Computed values

[PET-OMat-S (machine-learned potential)] Y2CoIn8 in P4/mmm: C44 = 27.73 GPa, polycrystalline Poisson's ratio ν (Hill average) = 0.291, aggregate compressional wave velocity V_P = 3.594 km/s, transverse sound velocity v_t of the polycrystalline aggregate = 1.950 km/s, elastic-constant Debye temperature T_D = 225.9 K
[MACE-MPA-0 (machine-learned potential)] LiAgGa₂Se₄ in I-4, No. 82: C44 = 23.70 GPa, polycrystalline Poisson's ratio ν (Hill average) = 0.310, aggregate compressional wave velocity V_P = 3.567 km/s, transverse sound velocity v_t of the polycrystalline aggregate = 1.871 km/s, elastic-constant Debye temperature T_D = 213.0 K
[PET-OMat-S (machine-learned potential)] In₂Al₂As₃Sb in R3m, No. 160: C44 = 24.85 GPa, polycrystalline Poisson's ratio ν (Hill average) = 0.277, empirical Vickers hardness estimate = 3.984 GPa, aggregate compressional wave velocity V_P = 4.282 km/s, transverse sound velocity v_t of the polycrystalline aggregate = 2.376 km/s, elastic-constant Debye temperature T_D = 259.5 K
[PET-OMat-S+D3(BJ) (machine-learned potential)] Li2PdBr6 in R-3: C44 = 5.91 GPa, polycrystalline Poisson's ratio ν (Hill average) = 0.267
[Stillinger-Weber (force field)] Cd₂HgSe₂Te in P3m1, No. 156: C44 = 21.08 GPa, polycrystalline Poisson's ratio ν (Hill average) = 0.296, aggregate compressional wave velocity V_P = 3.436 km/s, transverse sound velocity v_t of the polycrystalline aggregate = 1.850 km/s, elastic-constant Debye temperature T_D = 198.7 K
[DFT (r2SCAN)] MgSn₃S₄ in R-3m, No. 166, cell parameters taken from MgPb₃S₄: C44 = 31.03 GPa, polycrystalline Poisson's ratio ν (Hill average) = 0.284, aggregate compressional wave velocity V_P = 4.367 km/s, transverse sound velocity v_t of the polycrystalline aggregate = 2.399 km/s, elastic-constant Debye temperature T_D = 274.7 K
[SevenNet-l3i5+D3(BJ) (machine-learned potential)] Hf₃GeO₈ in I-42m, No. 121: C44 = 7.31 GPa, polycrystalline Poisson's ratio ν (Hill average) = 0.424
[rev-vdW-DF2] SnSe2 in R-3m: C44 = 6.08 GPa, polycrystalline Poisson's ratio ν (Hill average) = 0.269
[MACE-MPA-0 (machine-learned potential)] W₄Fe in I4/m, No. 87: C44 = 110.2 GPa, polycrystalline Poisson's ratio ν (Hill average) = 0.336, aggregate compressional wave velocity V_P = 4.950 km/s, transverse sound velocity v_t of the polycrystalline aggregate = 2.461 km/s, elastic-constant Debye temperature T_D = 331.9 K
[PET-OMat-S (machine-learned potential)] MnAlSbS in R3m, No. 160 (remark: not the ground state): C44 = 16.38 GPa, polycrystalline Poisson's ratio ν (Hill average) = 0.311, aggregate compressional wave velocity V_P = 4.468 km/s, transverse sound velocity v_t of the polycrystalline aggregate = 2.341 km/s, elastic-constant Debye temperature T_D = 263.7 K
[rev-vdW-DF2] CdO in P3₂21, No. 154, cell parameters taken from HgO (remark: doubtful: a control may not isolate what it is meant to, or may not be quite as described): C44 = 23.55 GPa
[SevenNet-0 (machine-learned potential)] Ni₉ZnBi₂ in P4/mmm, No. 123: C44 = 56.76 GPa, polycrystalline Poisson's ratio ν (Hill average) = 0.343, aggregate compressional wave velocity V_P = 4.411 km/s, transverse sound velocity v_t of the polycrystalline aggregate = 2.155 km/s, elastic-constant Debye temperature T_D = 305.9 K